Simulation summary

ScAlN₂(100) [wurtzite (11-20)] grown on SrMg₂Bi₂(10-11) by r2SCAN+rVV10 with HSE06 band edges -> valence offset (film less substrate) -1.44 eV, conduction offset (film less substrate) 2.21 eV
SiGe(110) grown on BaMg₂P₂(0001), lattice match 2 by r2SCAN+rVV10 with HSE06 band edges -> valence offset (film less substrate) 0.659 eV, conduction offset (film less substrate) -0.0898 eV